First-principles data

| Crystal | Case | Functional | Remark | Result |
|---|---|---|---|---|
| anatase polymorph of TiO2 with 2 Y and 1 W incorporated substitutionally at Ti sites for every 8 formula units | lowest arrangement found, stress-free, space group P1, the ideal anatase cell's axes a ≤ b, single domain at 0 K and fixed strain | r2SCAN+rVV10 with PBEsol's Born charges and ε∞ | this method missed its lab check; the anatase cell is partly reconstructed; functionals disagree over twofold along one direction | lowest principal static permittivity 15.9; middle principal static permittivity 30.9; highest principal static permittivity 39.3 |
| bare W(110) | Mo(C6H6)2 adsorbed on a full inhibitor layer of bis(dimethylamino)dimethylsilane (bound by SiMe2(NMe2)2 → SiC4H12N* + C2H6N*; 1.3 per nm²), less one molecule per cell,, 1.48 nm² cell | transition-state theory on optB88-vdW//r2SCAN+rVV10 | not checked against measurements; a structure isn't fully relaxed; with estimated vibrations | Arrhenius activation energy of molecular desorption (250 °C) 3.51 eV; log10 of the rate constant of molecular desorption in s⁻¹ (150 °C) -24.3; log10 of the rate constant of molecular desorption in s⁻¹ (250 °C) -16.2; log10 of the rate constant of molecular desorption in s⁻¹ (350 °C) -10.8 |
| bare Mo(110) | C atom (bonded to H, 2 C and Ru, and to Mo of the surface; C-C 1.52 to 1.53 Å, C-Ru 2.12 Å, C-surface Mo 2.29 Å; one of 2 alike) of intact adsorbed (benzene)(1,3-cyclohexadiene)ruthenium, coverage 0.89 per nm² | r2SCAN ΔSCF on r2SCAN+rVV10 geometries | not checked against measurements; partly dissociated, with a bond stretched by over 18% | core-level C 1s binding-energy shift (relative to C bonded to H, 2 C and Ru in gaseous Ru(C6H6)(chd), 1.43, 1.52 and 2.16 Å from its heavy neighbours, after adding the adsorbate-free surface's work function) -0.28 eV; initial-state part of the C 1s shift (relative to C bonded to H, 2 C and Ru in gaseous Ru(C6H6)(chd), 1.43, 1.52 and 2.16 Å from its heavy neighbours, after adding the adsorbate-free surface's work function) 2.21 eV; final-state (screening) part of the C 1s shift (relative to C bonded to H, 2 C and Ru in gaseous Ru(C6H6)(chd), 1.43, 1.52 and 2.16 Å from its heavy neighbours, after adding the adsorbate-free surface's work function) -2.49 eV |
| SiFCl2 + Cl⁺ + 2e⁻ channel in the electron ionization of gas-phase SiFCl3 | - | B2GP-PLYP-D3(BJ)//ωB97X-D3(BJ) | not checked against measurements | thermochemical threshold energy at 0 K 17.61 eV |
| O2_i molecule in a-In-Ga-Zn-O at an In:Ga:Zn atomic ratio of 5:1:3 | at a site beside a void where it rests at charge 0 as a triplet O2 molecule, with O bonded to no metal, and O bonded to In at 2.59 Å | HSE06 | a learned potential made the glass; not checked against measurements, and a related check on crystals missed; one site in one model | effective correlation energy U 0.58 eV |
| Ta adatom on free-standing 1L 1H-MoS2 with one V_Mo point defect | where it lands, in a periodic sheet of 80 atoms | HSE06+rVV10 on r2SCAN+rVV10 geometries | - | highest filled level relative to the vacuum (on the atom's side) -6.40 eV; lowest empty level relative to the vacuum (on the atom's side) -5.92 eV |
| gaseous RuBr | name: ruthenium monobromide | binary-encounter-Bethe (BEB) theory on Hartree-Fock orbitals with an ωB97M-V threshold | not checked against measurements; its ionization threshold is unsure; Hartree-Fock's electronic state may differ from DFT's | total electron-impact ionization cross section at 70 eV 10.6 Å²; total electron-impact ionization cross section at 100 eV 10.0 Å²; total electron-impact ionization cross section at 200 eV 7.78 Å²; total electron-impact ionization cross section at 500 eV 4.52 Å²; total electron-impact ionization cross section at 1000 eV 2.73 Å² |
| amorphous indium gallium zinc oxide with an atomic ratio of In:Ga:Zn = 4:2:3 | O atom (bonded to 2 In and 2 Ga; 2.43 Å from the defect) at an O vacancy holding two H (charge 0; as two H on metals; the missing O was bonded to 3 In and 1 Zn; nearest metals Zn at 2.1 Å, In at 2.2 Å, In at 2.3 Å, In at 2.5 Å and Zn at 3.1 Å) | r²SCAN | such values missed their lab check; a learned potential made the glass | quadrupole coupling C_Q of ¹⁷O 2.70 MHz; field-gradient asymmetry η 0.70 |
| antipolar o-Hf0.5Zr0.5O2 (Pbca) containing 6.25% Al and 6.25% Y on a cation basis plus compensating V_O on 3.12% of the O sublattice | stress-free, one quasi-random Hf14Zr14Al2Y2O62 cell | r2SCAN+rVV10 | - | mean Bader charge of Al 2.60 e; mean Bader charge of Hf 2.72 e; mean Bader charge of Zr 2.68 e; mean Bader charge of Y 2.25 e; mean Bader charge of O -1.38 e |
| amorphous SiO2 with 4.1 OH/nm² | reaction O-[C3H9Si]* + Mo(NMe2)4 → O-Mo(NMe2)3* + [C3H9Si]NMe2 (Mo(NMe2)4 = tetrakis(dimethylamido)molybdenum) at a full inhibitor layer of (dimethylamino)trimethylsilane (bound by SiMe3(NMe2) + H* → SiC3H9* + C2H7N; 2.8 per nm²), 1.45 nm² cell | rev-vdW-DF2//r2SCAN+rVV10 | not checked against measurements; its electronic state is in doubt; one patch of a glass that a learned potential made; the slab has a lower form | reaction energy (from the separated reactants to the adsorbed products) 1.52 eV |
| non-crystalline InGaZnO4 | Ga atom (bonded to 5 O; 3.83 Å from the defect) at an O vacancy (charge +2; the missing O was bonded to 1 Ga and 2 Zn; nearest metals Zn at 2.6 Å, Zn at 2.8 Å, Zn at 2.9 Å, Ga at 2.9 Å and Ga at 3.5 Å) | r²SCAN | such values missed their lab check; a learned potential made the glass | quadrupole coupling C_Q of ⁷¹Ga 19.2 MHz; field-gradient asymmetry η 0.64 |
| an O vacancy near the interface of SiO2 on the polar faces of 4H-SiC | 0.4 Å into the amorphous SiO2 from interface 2, the C face, (000-1), of 4H-SiC against SiO2, total charge 0, reaction: Si-C + H2O → Si-OH + H-C | r2SCAN+rVV10 + transition-state theory with a kT/h prefactor | one path at one site in one model; not checked against measurements | log10 of the zero-point-corrected forward rate per second (at 125 °C) 10.2; log10 of the zero-point-corrected forward rate per second (at 400 °C) 11.6; log10 of the zero-point-corrected reverse rate per second (at 125 °C) -26.7; log10 of the zero-point-corrected reverse rate per second (at 400 °C) -10.3 |